Computed values

According to HSE06 ΔSCF on r2SCAN geometries, a Ga atom (neighbours O at 1.80, 1.82 and 1.91 Å; H at 1.63 Å; nearest metal Zn at 3.13 Å; 1.63 Å from the defect) at an O vacancy holding two H (charge 0; as two H on metals; the missing O was bonded to 2 Ga and 1 Zn; nearest metals Zn at 1.8 Å, Ga at 2.0 Å, Ga at 2.2 Å, In at 3.6 Å and Zn at 3.7 Å) in a-InGaZnO₄ (cooling rate 270 K/ps) (remark: not checked against measurements; a learned potential made the glass; includes a lasting rearrangement of the glass) has a ΔE_B(Ga 2p) with respect to the pristine-film Ga average of 0.09 eV.
At the rev-vdW-DF2 level, an antiparallel bilayer of H-WTe2 on H-MoTe2 midway between AbA BaB and AbA CbC stacking (anion positions in capital letters, lowest plane first, strained to remove the lattice mismatch) (remark: not checked against measurements; sensitive to the choice of valence shells) shows a relative energy with respect to AbA BaB stacking of 42.29 meV per unit cell and an interlayer distance between facing atomic planes of 3.630 Å.